Computed values

Crystal	Symmetry	Theory	Remark	Energy of mixing from ZnO and CdO in the P63mc structure [meV/atom]
Cd$_5$O$_6$Zn	No. 157	optB88-vdW	doubtful: it includes the strain energy of another functional's geometry	4.930